Compound; Space group; Case; Theory; Remark; Result
PdNi; P3m1; (11-20) surface, 5.3 Å film; HSE06; doubtful: the run may have ended in a false, metastable or unconverged electronic or spin state; "density of states within about 0.2 eV of the Fermi level 0.234 states/eV per atom; spin polarisation near the Fermi level -16.14 %; largest spin moment on one atom 1.257 μB"
Au2CuZn4(0001) surface; R-3m, rhombohedral; slab thickness = 20.4 Å; GGA-PBEsol; -; density of states within about 0.2 eV of the Fermi level 0.262 states/eV per atom